First-principles data

Al2NP in Pmc2_1, No. 26, C replacing P (C_P), doped with 12.5% carbon | N12 | theoretical largest spacing between adjacent energy levels near the Fermi level 0.679 eV | theoretical energy gap between occupied and unoccupied states 0.000 eV
MnFeHfSi2 (100) in I-4m2, No. 119, slab thickness = 5.5 Å | PBEsol | electronic DOS in a window of about ±0.2 eV centered on the Fermi energy 0.932 states/eV per atom | spin polarization near EF -17.21 % | maximum spin magnetic moment on a single atom 2.261 μ_B